Computed values

| crystal | system | functional | remark | result |
|---|---|---|---|---|
| V_O defect in the vicinity of the interface between HfO2/SiO2 and Si0.5Ge0.5(001) coherently strained to Si | 0.7 Å into the amorphous SiO2 from interface 1, the upper (001) face of Si0.5Ge0.5 against SiO2, total charge 0, reaction: Si-Si + H2O → Si-OH + H-Si | r2SCAN | one path at one site in one model; not checked against measurements | energy change from the isolated neutral site and gaseous H2O to the initial state -0.17 eV; relative energy of the transition state (zero: separated neutral site and H2O gas molecule) 0.64 eV; ΔEFS vs. neutral site + H2O(g) -1.49 eV |
| O vacancy near the interface of SiO2 on Si0.5Ge0.5(001) strained to Si | 0.9 Å into the Si0.5Ge0.5 from interface 1, total charge 0, reaction: Si-Si + H2O → Si-OH + H-Si | HSE06 | one path at one site in one model; the bonds that change differ from those named; the reactants have a lower arrangement; not checked against measurements | energy change from the isolated neutral site and gaseous H2O to the initial state 0.11 eV |
| O vacancy near the interface of an amorphous SiO2 layer on a MoS2 monolayer | 3.2 Å into the amorphous SiO2 from interface 1, total charge 0, reaction: Si-Si + H2O → Si-OH + H-Si | HISS | one path at one site in one model; an end point may not be fully relaxed; may include a change elsewhere in the stack; the reactants have a lower arrangement; not checked against measurements | energy change from the isolated neutral site and gaseous H2O to the initial state -0.25 eV |
| regular Si-O bond near the interface of HfO2 on Si(001) | 0.4 Å into the Si from interface 1, the upper (001) face of Si against HfO2, total charge 0, reaction: Si-O + H2O → Si-OH + H-O | r2SCAN | one path at one site in one model; the bonds that change differ from those named; not checked against measurements | energy change from the isolated neutral site and gaseous H2O to the initial state 0.00 eV; relative energy of the transition state (zero: separated neutral site and H2O gas molecule) 1.49 eV; ΔEFS vs. neutral site + H2O(g) 0.71 eV |